Calculated properties

| Formula | System | Functional | Remark | Molecular adsorption energy (negative if bound) [eV] |
|---|---|---|---|---|
| HfO2(-111) (monoclinic, chlorinated, terminal Cl 2.3/nm², bridging Cl 6.9/nm²) | Mo(CO)6 adsorbed, 1.31 nm² cell | HSE06-D3(BJ)//r2SCAN+rVV10 | not checked against measurements; includes the strain of a crowded layer | -0.61 |